Computed values

At the HSE06 on r2SCAN geometries level, one impact of a neutral 25 eV Ar atom on Si(100)-(2×1), with one OH and one H on each dimer, and every OH on the same side of the row, after 3.4 exchanges per nm² of OH for Cl (incident along the normal, on a line that passes 1.39 Å from Cl 1.9 Å above the top and 1.74 Å from Si 0.1 Å below the top, slab at 0 K, at the moment of the greatest force on the projectile) (remark: not checked against measurements; one trajectory, not a mean) shows a potential energy referenced to the undisturbed surface and a distant projectile of 6.30 eV.
At the PBEsol on r2SCAN geometries level, one impact of a neutral 25 eV Ar atom on fluorinated monoclinic HfO<sub>2</sub> (-111) with 18.3 fluorine atoms per square nanometre, after 2.3 replacements per square nanometre of an O atom by 2 fluorine atoms (incident along the normal, on a line that passes 1.32 Å from F 1.0 Å above the top and 0.56 Å from Hf 0.5 Å below the top, slab at 0 K, at the moment of the greatest force on the projectile) (remark: not checked against measurements; one trajectory, not a mean) shows a potential energy referenced to the undisturbed surface and a distant projectile of 10.77 eV.
At the RPBE on r2SCAN geometries level, one impact of a neutral 25 eV Ar atom on restructured form of amorphous Al<sub>2</sub>O<sub>3</sub> with F (incident along the normal, on a line that passes 1.32 Å from F 0.7 Å above the top and 1.45 Å from Al 0.5 Å below the top, slab at 0 K, at the moment of the greatest force on the projectile) (remark: not checked against measurements; one trajectory, not a mean; a learned potential made the glass) shows a potential energy referenced to the undisturbed surface and a distant projectile of 8.49 eV.
According to r2SCAN+rVV10 on r2SCAN geometries, one impact of a neutral 50 eV Ar atom on bare Mo(110) (incident at 55° from the normal, on a line that passes 1.26 Å from Mo at the top and 1.00 Å from Mo at the top, slab at 0 K, at the moment of the greatest force on the projectile) (remark: not checked against measurements; one trajectory, not a mean) has a potential energy referenced to the undisturbed surface and a distant projectile of 18.68 eV.
According to r²SCAN, one impact of a neutral 15 eV Ar atom on monolayer of WSe2 (incident along the normal, on a line that passes 0.51 Å from Se at the top and 1.48 Å from W 1.7 Å below the top, slab at 0 K, at the moment of the greatest force on the projectile) (remark: not checked against measurements; one trajectory, not a mean) has a potential energy referenced to the undisturbed surface and a distant projectile of 9.66 eV.